Simulation summary

LiZn3 (P63/mmc), neutral Li vacancy, 24-atom cell, Zn-rich by DFT (r2SCAN) => ΔEf 0.55 eV
B2 Mn1 (P6/mmm) by WC => mean density of states in a window of roughly ±0.4 eV centred on EF 0.256 states/eV per atom, largest on-site spin moment 2.117 μ_B [measured: ordered moment 2.6 μB (for Mn, 77 K)]